clean Si(001)-2×1, with its top layer of P, reaction 2 P (top layer) → P2(g) + a dimer vacancy (desorption of a group V dimer) at the two atoms of one dimer (bare P and bare P), 2.36 nm² cell | rev-vdW-DF2//r2SCAN+rVV10 (remark: not checked against measurements; for the first to leave a perfect terrace) | energy of reaction to the separated products: 5.73 eV